DFT results

At the r2SCAN-D4//ωB97X-D3(BJ) level, the gas-phase dissociative ionization e⁻ + SbMe2(tBu) → SbMe(tBu) + CH3⁺ + 2 e⁻ (remark: not checked against measurements) shows a thermodynamic threshold energy at 0 K of 12.45 eV.

According to r2SCAN+rVV10, diffusion of the interstitial O along the coincidence interface of NiAl(110) with two sheets of graphene (9 surface cells on 20 of graphene, rotated 30°, with graphene strained by 0.8% and -1.2%) (remark: the same calculation in r2SCAN missed its lab check; an idealized interface) has an energy change on moving the defect from bulk NiAl to the boundary (negative if energetically favourable) of -2.63 eV.

At the r2SCAN level, an O atom (bonded to 4 Zn at 1.95 to 2.06 Å) (the lower in coupling of 2 such) in a-Ga-Zn-O (cation ratio Ga:Zn = 1:5) (melt-quench model no. 6, without defects) (remark: such values missed their lab check; a learned potential made the glass) shows a ¹⁷O C_Q of -1.68 MHz and a quadrupolar asymmetry of 0.27.

At the PW6B95-D3(BJ)//ωB97X-D3(BJ) level, the gas-phase ligand exchange Ir(Me-amd)(CO)2 + AlH3 → IrH(CO)2 + AlH2(Me-amd) (Me-amd: N,N'-dimethylacetamidinate) (remark: not checked against measurements; one step's saddle wasn't found in DFT; part of the path wasn't followed, so the barrier may be higher) shows a 298 K enthalpy of the transition structure for elementary step 1 of 2 on the singlet PES relative to infinitely separated reactants of -101.5 kJ/mol.